With N12, we obtain for the (100) surface of Ta5Co (C2/m) (14.4 Å film) a computed band gap of 0.0 eV.